crystal; space group; system; theory; remark; result
WS2O; P4/mmm; -; SOGGA; doubtful: the cell and its end members may not have kept one structure; energy relative to the composition-weighted average of WO₃ and WS₃ in their Pm3̄m forms 7.661 meV atom⁻¹
O8 Si1 Ti1 Zr2; Cmm2; Bi on the Zr site (site 1 of 2), substitution level 1/8; r2SCAN meta-GGA; -; "total spin moment ms of the cell 1 Bohr magnetons; largest atomic spin magnetic moment 0.155 Bohr magnetons"
LaVN2; P3121; (10-10) surface, 6.4 Å film; DFT-LDA; doubtful: it includes the strain energy of another functional's geometry; surface energy 1.85 J/m²
lead selenide Pb₆Se₅; C2/m; Ga on the Pb site (site 2 of 2), substitution level 1/18; r2SCAN meta-GGA; -; "unit-cell parameter a 7.380 Å; lattice constant b 12.88 Å; c-axis lattice parameter 7.498 Å; average nearest-neighbor distance at the 5-coordinate dopant site 3.010 Å; relative change in mean atomic volume -0.243 %"
La-Pd-Pt-Al compound LaPdPt₃Al₃; P2/m; -; WC; -; computed electronic band gap 0.00 eV
Hg7 Mg2 S6 Se4 Zn1; C2; -; PET-OMat-S (machine-learned potential); -; "transverse wave speed cT in a polycrystalline solid 1.618 km s⁻¹; elastic Debye temperature θD 180.7 K"
Ba1 Cl1 N1 Sr1; R3m; -; DD-r²SCANH; -; "computed largest gap near EF 3.204 eV; computed HOMO-LUMO gap 3.204 eV"
Ag2Zn4AlGaO8; Amm2; -; DFT (PBEsol); doubtful: it relaxed to a cell whose proportions differ from the given one's by over 8%; ΔHf -1.47 eV per atom